Calculated properties

cubic MnCoPtAl (F-43m)
functional: PBEsol
elastic stiffness constant C12: 172.8 GPa
elastic stiffness constant C44: 126.3 GPa
highest spin magnetic moment among all atomic sites: 3.360 μ_B
E_MCA (positive: easy axis, negative: easy plane): 0.000 meV/atom
magnetocrystalline anisotropy energy density (positive for an easy axis): 0.000 MJ/m³
orbital magnetic moment of the most magnetic element: 0.028 μ_B

monoclinic C16H11BrO (P21/c), at 0.5 GPa
functional: r²SCAN+rVV10
computed energy gap: 1.98 eV

trigonal ZrSeTe (P3m1), +1.2% biaxial strain in the (0001) plane
functional: HSE06
density of states N(E) averaged over approximately E_F ± 0.2 eV: 0.124 states/eV per atom

rhombohedral Mg4Pb3S6Se (R3m)
functional: r²SCAN
hole effective mass m_h* harmonically averaged over directions: 2.048 m₀